Calculated properties

Measurements on Tl4GeS4 (phase not stated) find a band gap of 2.1 eV. With HSE06, we obtain for monoclinic Tl4GeS4 (Cc) a calculated band gap of 2.31 eV.
With r2SCAN, of the electrons alone, at long wavelengths, we obtain for tetragonal BaSrTiO4 (barium strontium titanium oxide) (I4mm) a refractive index of 2.158 and a birefringence of 0.051.